compound & symmetry & system & method & remark & result \\
\hline
orthorhombic Cs2PbTe2 & Ibam, #72 & ε_biax = -2.4% in the (001) plane & GW (G0W0 from r²SCAN) & - & calculated minimum direct band gap 2.625 eV \\
tetragonal HfNi4S4 & I-42m, #121 & - & PBEsol & - & mean atomic volume 16.0 A^3/atom \\
tetragonal CrRh4 & I4/m, #87 & ε_biax = -3% in the (001) plane & PBEsol & - & DOS within ~0.2 eV of E_F 1.117 states/eV per atom; DOS spin polarization near E_F 12.70 %; largest local magnetic moment (spin contribution) 1.248 μB; strain energy E_s 34.47 meV/atom; ⟨σ_∥⟩ (tension positive) -14.49 GPa \\
SrCuMnGe2 & F222 & F222 order & r2SCAN & not the ground state; doubtful & ΔE_f -0.44 eV atom⁻¹ \\